Calculated properties

At the SevenNet-l3i5 (machine-learned potential) level, Zr2NbMoC3 (R3m) shows a volume per atom of 13.5 Å3/atom.